DFT results

1. SnSb3 in Pmm2, orthorhombic, point defect Si_Sb (next to 2 Sb and 4 Sn), 1 in 24: DFT (PBEsol) (remark: doubtful: it relaxed to a cell whose proportions differ from the given one's by over 8%) density of states within about 0.4 eV of the Fermi level 0.479 states/eV per atom
2. TiTaWAl in P4mm, tetragonal: PET-OMAD-S (machine-learned potential) shear modulus (Hill average) 75.39 GPa, Young's modulus (Hill average) 196.2 GPa, elastic constant C11 247.5 GPa, elastic constant C12 144.2 GPa, elastic constant C13 117.9 GPa, elastic constant C33 232.5 GPa
3. TaNb2Ge6 in C222, orthorhombic, point defect Zr_Ta, 1 in 4: HSE06 hybrid DFT substitution energy -0.9 eV
4. TiSnS3Se, neutral point defect V_Se (next to 2 Sn and 1 Ti) in a sheet, 36-atom cell: GAM net spin moment of the cell 2 μB, largest spin moment on one atom 0.512 μB
5. ordered Hf0.8Zr0.2Co(110) surface in P4/mmm, tetragonal, 8.8 Å film: HISS (remark: doubtful: it includes the strain energy of another functional's geometry) surface energy 2.4 J/m²
6. ordered Hf0.5Ti0.5Ni, (11-20)-oriented film, about 8 Å thick (on the ordered crystal's own axes), with Co for the outermost Ni: HSE06 hybrid DFT density of states within about 0.2 eV of the Fermi level 0.543 states/eV per atom
7. Bi2Sb4SeTe8 in C2/m, monoclinic, nanosheet, 2 layers: rVV10 mean electron effective mass 0.08 electron masses
8. Ge2SbTe3 in P21/m, monoclinic: r2SCAN meta-GGA (remark: doubtful: it includes the strain energy of another functional's geometry) formation energy 0.0 eV per atom
9. Fe2Pt2PdNi2(100) surface in C2/m, monoclinic, 8.1 Å film: r2SCAN meta-GGA mean distance to the nearest neighbour 2.531 Å, distance between the film's outermost nuclei 7.193 Å, shortest distance between two atoms 2.482 Å
10. Ta3RhPt2 in P4/mmm, tetragonal: PET-MAD-S 1.6 (machine-learned potential) volume 16 Å³ per atom
11. Cs2Tl3I2Br3 in C2/m, monoclinic: r2SCAN meta-GGA formation energy -1.4 eV per atom
12. Ca2ZnNAs in P21/m: r2SCAN meta-GGA hole mass (harmonic mean over directions) 0.246 m_e
13. MgV2O2F8 in C2/m, monoclinic, nanosheet, 1 layer: DFT-LDA (remark: doubtful: it includes the strain energy of another functional's geometry) formation energy -3.1 eV per atom
14. α-TeVO4: DFT (PBEsol) theoretical gap between filled and empty levels 0.182 eV
15. BaGaAl(100) surface in P4/nmm, tetragonal, 11.1 Å film: HSE06 hybrid DFT (remark: doubtful: it includes the strain energy of another functional's geometry) surface energy 0.7 J/m²
16. Pt2Au(0001) surface in P-3m1, trigonal, 7.0 Å film: DFT (PBEsol) surface energy 1.7 J/m²
17. Sr2Cu4GeAs3 in P-4m2, tetragonal, neutral point defect V_Cu (site 3 of 3), 30-atom cell: MS-B86bl density of states within about 0.4 eV of the Fermi level 0.334 states/eV per atom
18. Pd6AgAl2 in Fmmm: HSE06 hybrid DFT volume 15 Å³ per atom
19. SrAl2S4 in Cccm, orthorhombic, point defect Ge_Al, 1 in 12: HSE06 hybrid DFT (remark: doubtful: it includes the strain energy of another functional's geometry) substitution energy 3.4 eV
20. YRuP in P-62m, hexagonal, point defect Ni_Ru, 1 in 9: r2SCAN meta-GGA density of states within about 0.4 eV of the Fermi level 0.357 states/eV per atom
21. ordered LaZn3Si0.5Ge0.5 in Amm2, orthorhombic: MACE-MPA-0 (machine-learned potential) volume 20 Å³ per atom
22. Hf6FeNi in I4/mmm: PET-OMat-S (machine-learned potential) (remark: without LO-TO splitting) highest zone-center phonon frequency 159 cm⁻¹
23. IrNiO4 in I41md, (110) surface, 8.8 Å film: DFT-LDA work function 6.6 eV
24. TaRu6Ga5 in Cmmm, orthorhombic: r2SCAN meta-GGA lattice constant a 4.292 Å, lattice constant b 12.80 Å, lattice constant c 6.056 Å, density 11.34 g/cm³, mean distance to the nearest neighbour 2.593 Å, shortest distance between two atoms 2.568 Å